Computed values

compound; symmetry; functional; remark; mixing energy relative to NiPt and NiCu in the R-3m structure [meV/atom]
Ni3Cu2Pt; C2/m; AM05; doubtful: it includes the strain energy of another functional's geometry; -1.817